crystal; symmetry; system; method; result
orthorhombic HfZr₂Rh₃; Immm; -1.5% biaxial strain parallel to (001); SevenNet-0 (machine-learned potential); "energy relative to the unstrained cell 3.544 meV/atom; mean in-plane stress, positive in tension -2.067 GPa"
tetragonal CaTiO3; I4/mcm; -0.75% uniaxial strain along [110]; r2SCAN; "energy relative to the unstrained cell 0.588 meV/atom; uniaxial stress, positive in tension -2.274 GPa"
tetragonal GaAl₄N₂P₃; I4̄m2; uniaxial [001] strain of +1%, laterally clamped; TM; "energy relative to the unstrained cell 0.652 meV/atom; uniaxial stress, positive in tension 1.322 GPa"
trigonal Ca₂Au₂AsSb; P3m1; +3% biaxial strain parallel to (0001); MACE-MPA-0 (machine-learned potential); "energy relative to the unstrained cell 15.98 meV/atom; mean in-plane stress, positive in tension 3.269 GPa"